{"compound": "Sc3TaRh4", "space_group": "P4/mmm, No. 123", "method": "r2SCAN", "shear modulus G [GPa]": 52.8, "Young modulus [GPa]": 141, "Poisson's ratio (μ)": 0.33, "calculated density [g/cm³]": 9.19, "K [GPa]": 142, "universal anisotropy": 0.19}
{"compound": "BaIrGa3", "space_group": "Imma, No. 74", "method": "r2SCAN", "shear modulus G [GPa]": 41.0, "Young modulus [GPa]": 106, "Poisson's ratio (μ)": 0.29, "calculated density [g/cm³]": 8.06, "K [GPa]": 83.9, "universal anisotropy": 3.0}
{"compound": "AgMgAlF6", "space_group": "P-31c", "method": "r2SCAN", "shear modulus G [GPa]": 20.8, "Young modulus [GPa]": 55.9, "Poisson's ratio (μ)": 0.35, "calculated density [g/cm³]": 3.90, "K [GPa]": 53.6, "universal anisotropy": 1.3}
{"compound": "Sr5P4", "space_group": "Cmce, No. 64", "method": "r2SCAN+rVV10", "shear modulus G [GPa]": 28.8, "Young modulus [GPa]": 71.9, "Poisson's ratio (μ)": 0.25, "calculated density [g/cm³]": 3.76, "K [GPa]": 47.3, "universal anisotropy": 0.46}